First-principles data

the Wulff shape of rock salt (Fm-3m) ZnO (with water at a chemical potential of -1.0 eV from a free molecule's energy at 0 K, built from the faces (100), (110)) was studied in r2SCAN+rVV10 (remark: not checked against measurements), where its area share of the (100) faces equals 25 % and its area share of the (110) faces equals 75 %.